Calculated properties

Q: What does DFT (PBEsol) give for a neutral iron monovacancy (V(Fe)) in Fe6Sn6Ti (space group #191) (simulation box of 39 atoms) (remark: not the ground state)?
A: The electronic density of states near the Fermi level (within about 0.4 eV) is 0.844 states/eV per atom, the electron spin polarization in an energy window around EF is -22.23 %, the net μ_spin per cell is 36.54 μB and the highest spin moment of any atom is 2.334 μB.